First-principles data

Within HSE06, Al_Hf in ferroelectric orthorhombic HfO2 (remark: the host may rearrange around Al_Hf(+1)) is found to have a net spin moment (charge +1) of 2 μB.